First-principles data

stibnite Sb2S3 (Pnma), interstitial Ru, in the growth that favours it most, with chemical potentials relative to the elements of -1.16 eV for Ru
functional: r2SCAN+rVV10 with HSE06 band edges
remark: a lower state may be missing; not checked against measurements
formation energy with Fermi level at valence band top (charge +5): -0.70 eV
formation energy with Fermi level at valence band top (charge +4): -0.66 eV
formation energy with Fermi level at valence band top (charge +3): -0.47 eV
formation energy with Fermi level at valence band top (charge +2): 0.05 eV
formation energy with Fermi level at valence band top (charge +1): 1.63 eV
formation energy with Fermi level at valence band top (charge 0): 2.60 eV

MgZnSe2 (P-4m2), interstitial P, an ordered alloy, in the growth that favours it most, with chemical potentials relative to the elements of 0 eV for P
functional: r2SCAN+rVV10 with HSE06 band edges
remark: a lower state may be missing; an unsure finite-size correction; not checked against measurements
formation energy with Fermi level at valence band top (charge +5): 1.70 eV
formation energy with Fermi level at valence band top (charge +4): 1.20 eV

InAl3As4 (P-43m), interstitial Na, an ordered alloy, in the growth that favours it most, with chemical potentials relative to the elements of -0.7 eV for Na
functional: r2SCAN with HSE06 band edges
remark: a lower state may be missing; not checked against measurements
formation energy with Fermi level at valence band top (charge +1): 0.21 eV
formation energy with Fermi level at valence band top (charge -1): 5.14 eV
formation energy with Fermi level in mid gap: 1.28 eV

ordered Ga0.125Al0.875N (#8), phosphorus on the gallium site (P_Ga), an ordered alloy, with the pure elements as reservoirs
functional: DFT-HSE06
remark: not checked against measurements
formation energy with Fermi level at valence band top (charge -2): 13.28 eV

orthorhombic perovskite lead zirconate (#55), gold in an interstitial position (Au_i), in the growth that favours it most, with chemical potentials relative to the elements of 0 eV for Au
functional: r2SCAN with HSE06 band edges
remark: a lower state may be missing; not checked against measurements
formation energy with Fermi level at valence band top (charge +3): -1.30 eV
formation energy with Fermi level at valence band top (charge +2): -0.02 eV
formation energy with Fermi level at valence band top (charge +1): 0.94 eV
formation energy with Fermi level at valence band top (charge 0): 4.12 eV
formation energy with Fermi level at valence band top (charge -1): 6.33 eV
formation energy with Fermi level in mid gap: 2.87 eV

ferroelectric LiTaO3 (R3c), Rh on Li's site, in the growth that favours it most, with chemical potentials relative to the elements of 0 eV for Rh and -3.09 eV for Li
functional: r2SCAN with HSE06 band edges
remark: not checked against measurements
formation energy with Fermi level at valence band top (charge -2): 11.04 eV
formation energy with Fermi level in mid gap: 0.12 eV

cubic boron nitride, silicon in an interstitial position (Si_i), with the pure elements as reservoirs
functional: DFT-HSE06
remark: a lower state may be missing; the guest may have taken a host atom's site; not converged with the cell's size; not checked against measurements
formation energy with Fermi level at valence band top (charge -1): 18.49 eV

ordered Hf0.5Zr0.5O2 (#4), beryllium on the zirconium site (Be_Zr), an ordered alloy, in the growth that favours it most, with chemical potentials relative to the elements of -4.85 eV for Be and -9.04 eV for Zr
functional: r2SCAN with HSE06 band edges + a polaron self-interaction correction
remark: not checked against measurements
formation energy with Fermi level at valence band top (charge -1): 5.86 eV